compound  symmetry  system  theory  conduction band minimum below the vacuum level [eV]
HfSiC2  Pmc21  (010) surface, 12.4 Å film  r²SCAN  3.20